First-principles data

formula	case	method	remark	energy of reaction per attached molecule starting from the unfunctionalised substrate and the gas (negative if downhill) [eV]	surface work function prior to functionalisation [eV]
pristine W(110)	ordered monolayer of the thiol C6H5F9S (R-SH → RS* + ½ H2, R = 1H,1H,2H,2H-perfluorohexyl), 2.83 molecules per nm², 1 per cell	BEEF-vdW on rev-vdW-DF2 geometries	not checked against measurements	-2.59	5.07